Task: estimate the GGA-PBEsol result for a (010) slab of BaMgF4 (barium magnesium fluoride) (about 7 Å thick, with Cl for the outermost F).
Answer: calculated E_gap 3.02 eV

Task: estimate the LDA result for the Cl(P) defect in Cr6AlP (chromium aluminum phosphide) [Pm-3, No. 200] (1 in 4) (remark: doubtful: it includes the strain energy of another functional's geometry).
Answer: substitution energy E_sub 4.39 eV